Simulation summary

Compound  Space group  System  experiment  Functional  Remark  Result
tetragonal HfO6Pb2Ti  #107  5 GPa  -  optB88-vdW  -  hole mass (harmonic mean over directions) 0.473 m_e
K2ZnO2  Immm  -  -  PBEsol  doubtful  hole mass (harmonic mean over directions) 1.727 m_e
orthorhombic Ge3O8Si  #65  +1.5% biaxial (100) strain at constant perpendicular cell length  -  PBE  -  hole mass (harmonic mean over directions) 1.375 m_e; energy relative to the unstrained cell 7.448 meV/atom; mean in-plane stress, positive in tension 8.815 GPa
WSTe  R3m  at 1 GPa  -  vdW-DF-cx  -  hole mass (harmonic mean over directions) 0.769 m_e
α-vanadium pentoxide  #59  biaxial ε∥ = -0.5%, (100) plane  -  PBEsol  -  hole mass (harmonic mean over directions) 2.797 m_e; energy relative to the unstrained cell 0.313 meV/atom; mean in-plane stress, positive in tension -0.589 GPa
HfSn2GeO8  Pm  -  -  PBEsol  -  hole mass (harmonic mean over directions) 2.365 m_e; shear modulus (Hill average) 44.36 GPa; Young's modulus (Hill average) 122.3 GPa; Poisson's ratio (Hill average) 0.379; longitudinal speed of sound in a polycrystal 5.901 km/s
PtSnS  P213  +2.25% shear strain between [110] and [001]  -  PBEsol  doubtful  hole mass (harmonic mean over directions) 0.347 m_e
orthorhombic Cd3Se2Te2Zn  #35  biaxial ε∥ = -0.5%, (010) plane  -  PBEsol  -  hole mass (harmonic mean over directions) 0.097 m_e
Ca3SnSe4  Pmmm  -  -  PBEsol  -  hole mass (harmonic mean over directions) 0.252 m_e; shear modulus (Hill average) 31.25 GPa; Young's modulus (Hill average) 78.17 GPa; Poisson's ratio (Hill average) 0.251; longitudinal speed of sound in a polycrystal 4.587 km/s
Al4Se3S  P3m1  -  -  PBE+D3(BJ)  -  hole mass (harmonic mean over directions) 0.465 m_e; shear modulus (Hill average) 18.70 GPa; Young's modulus (Hill average) 46.84 GPa; elastic constant C11 96.87 GPa; elastic constant C12 25.85 GPa
monoclinic CdMg2S4Zn  #6  -  -  PBE  -  hole mass (harmonic mean over directions) 0.460 m_e
tetragonal InN2Sc  #123  -  -  PBEsol  doubtful  hole mass (harmonic mean over directions) 0.516 m_e
tetragonal GaO4SrY  #107  16 GPa  -  LDA  doubtful  hole mass (harmonic mean over directions) 1.995 m_e
trigonal tellurium  -  +2% biaxial (0001) strain at constant perpendicular cell length  unstrained Te (P3121): hole mass 0.19 m_e (density-of-states)  r2SCAN  doubtful  hole mass (harmonic mean over directions) 0.351 m_e
Ga2BAl3N6  P31m  +2% biaxial strain in the (0001) plane, other dimensions held  -  LDA  -  hole mass (harmonic mean over directions) 0.631 m_e
MoSe3TeW  -  2D sheet, -0.75% in-plane uniaxial strain perpendicular to the shortest lattice vector  -  RPBE  -  hole mass (harmonic mean over directions) 0.568 m_e
Mg2ZnO3  P-3m1  +1.6% uniaxial strain along [1-100], other dimensions held  -  PBE  -  hole mass (harmonic mean over directions) 1.146 m_e; energy relative to the unstrained cell 2.093 meV/atom; uniaxial stress, positive in tension 4.586 GPa
monoclinic O4SiSn  #5  +2.4% biaxial (010) strain at constant perpendicular cell length  -  PBE+D3(BJ)  -  hole mass (harmonic mean over directions) 4.481 m_e; mean in-plane stress, positive in tension 1.491 GPa
β-Si3N4  P63/m  +0.75% uniaxial strain along [0001]  -  PBE+D3  -  hole mass (harmonic mean over directions) 0.969 m_e
AgLiTa2O6  Cmmm  at 12 GPa  -  PBE  -  hole mass (harmonic mean over directions) 0.773 m_e
rhombohedral BiGaIn2O6  #146  -  -  LDA  -  hole mass (harmonic mean over directions) 1.942 m_e
spinel zirconium(IV) nitride  -  -  -  GLLB-SC  doubtful  hole mass (harmonic mean over directions) 0.764 m_e
GaInSe2  -  2D sheet, lattice fixed to that of InGaS2  -  PBEsol  -  hole mass (harmonic mean over directions) 0.267 m_e
TaVNb2O10  Cm  at 5 GPa  -  r2SCAN  doubtful: the cells may differ in a second way, such as a distortion that only some of them made, so their differences needn't come from the stated change  hole mass (harmonic mean over directions) 1.973 m_e
tetragonal O4Sn3Zn  #107  ε_[001] = +1%, uniaxial  -  PBE+U+D3(BJ)-ATM  -  hole mass (harmonic mean over directions) 1.172 m_e; energy relative to the unstrained cell 0.181 meV/atom; uniaxial stress, positive in tension 0.300 GPa
orthorhombic GeS2Sn  #31  shear strain of +5.4% between the [001] and [100] directions  -  LDA  -  hole mass (harmonic mean over directions) 0.311 m_e
lithiophilite (lithium manganese phosphate)  -  ε_[001] = -1.5%, uniaxial  unstrained LiMnPO4 (olivine, Pnma): ordered moment 5.2 μB (for Mn, neutron diffraction)  PBEsol  not the ground state  hole mass (harmonic mean over directions) 3.099 m_e; largest spin moment on one atom 4.501 μB; energy relative to the unstrained cell 1.244 meV/atom; uniaxial stress, positive in tension -2.202 GPa
monoclinic Cd3S5SeZn3  #8  biaxial ε∥ = +0.5%, (001) plane  -  optB88-vdW  -  hole mass (harmonic mean over directions) 0.361 m_e
orthorhombic HgP2Sr2  #72  -  -  mBJ  -  hole mass (harmonic mean over directions) 0.419 m_e
tetragonal germanium dioxide  -  ε = +2% along [001], all other strain components zero  -  LDA  -  hole mass (harmonic mean over directions) 1.265 m_e; energy relative to the unstrained cell 6.069 meV/atom; uniaxial stress, positive in tension 10.63 GPa
rhombohedral InO4ScZn  #160  -  -  PBEsol  -  hole mass (harmonic mean over directions) 1.922 m_e; shear modulus (Hill average) 53.21 GPa; Young's modulus (Hill average) 143.3 GPa; elastic constant C11 248.6 GPa; elastic constant C12 155.7 GPa
monoclinic Ba2O5Sb2  #14  -  -  WC  doubtful  hole mass (harmonic mean over directions) 1.294 m_e